DFT results

amorphous HfO2 with 6.7 OH per nm², surface Hf atom (bonded to 6 O, and to F of the adsorbate; 3.3 Å below the adsorbate-free surface's top heavy atom) beside intact adsorbed CH3F, coverage 0.84 per nm² by r²SCAN on r²SCAN+rVV10 geometries (remark: one small patch, and a learned potential made the glass) -> ground-state q_Bader(Hf) 2.63 e, atoms-in-molecules (AIM) charge on Hf with the core vacancy present and its charge counted 2.78 e